First-principles data

the aqueous cleavage of the Ga-P bond of Ga(OH)2(H2O)-PH2 (a cluster model of GaP) by H3PO4, 3 further explicit waters, etchant at 1 mol/L, a path on which the metal first binds the new group by ωB97M-V/SMD//B3LYP-D4 (remark: this method missed its lab check; the change with temperature is unreliable; the metal has fewer neighbors than in many solids, so may react far more easily than its film; the metal may hold too few waters; ωB97M-V's barriers on metals are below measured ones) => log10 of the Eyring rate constant per bond (s⁻¹) at 80 °C and 1 M etchant 2.6, log10 of the Eyring rate constant per bond (s⁻¹) at 160 °C and 1 M etchant 4.4